Calculated properties

Crystal & Symmetry & Functional & Mixing enthalpy (reference states: Au and Pd, both in space group Im-3m) [meV per atom] \\
\hline
cubic PdAu & Pm-3m & PET-MAD-S 1.6 (machine-learned potential) & -95.21 \\